Computed values

## Ti2NbRu6Al3 (space group #164), tantalum at the niobium position (Ta(Nb)), 1 in 4
BEEF-vdW results
remark: doubtful: it includes the strain energy of another functional's geometry
substitution energy: -0.27 eV

## Sr2Au3Zn4Al (space group #21), silver at the gold position (Ag(Au)) (5-fold site), 1 in 9
GGA-PBEsol results
substitution energy: 0.88 eV